formula  space group  case  functional  density of states within about 0.4 eV of the Fermi level [states/eV per atom]
SnGe3  R3m  under +0.5% of biaxial strain in the (0001) plane ({111} on the underlying cubic axes)  DFT (PBEsol)  0.085
orthorhombic PtNiGe2  Pmn2_1  -  WC  0.323
B2 nickel monoaluminide  Pm-3m  substitutional gallium on the aluminum site, 12.5% Ga  r2SCAN meta-GGA  0.440
rhombohedral HfTaC2  R-3m  -  DFT (PBEsol)  0.267